Computed values

RPBE run on pyrite-type MgSe₂ (100) finished: RPBE adsorption energy of H = 0.86 eV